{"formula": "unsupported 6-cation-layer (001) slab cleaved from ferroelectric o-ZrO2 (Pca21)", "case": "polar axis along c, uptake of 2 HCl per face per 27 Å² cell, face polarity as cut", "xc": "LDA on r²SCAN+rVV10 geometries", "remark": "not checked against measurements", "energy of the crystal that it was cut from relative to the bulk monoclinic (P21/c) phase [meV per cation]": 40.1}
{"formula": "isolated HfO2(011) slab of 5 cation layers cleaved from the bulk polar orthorhombic Pmn21 phase", "case": "indexed on a 3.4 × 5.1 × 3.8 Å cell, with 4 H2O taken up on each face per 43 Å² cell, faces named by its polarization as cut", "xc": "PBEsol on r²SCAN+rVV10 geometries", "remark": "not checked against measurements", "energy of the crystal that it was cut from relative to the bulk monoclinic (P21/c) phase [meV per cation]": 115.1}
{"formula": "unsupported 8-cation-layer (011) slab cleaved from ferroelectric o-Hf0.5Zr0.5O2 (Pca21)", "case": "c as the polar axis, Hf layers alternating with Zr layers, each surface carrying 1 adsorbed NH3 per 37 Å²", "xc": "r²SCAN on r²SCAN+rVV10 geometries", "remark": "not checked against measurements", "energy of the crystal that it was cut from relative to the bulk monoclinic (P21/c) phase [meV per cation]": 54.6}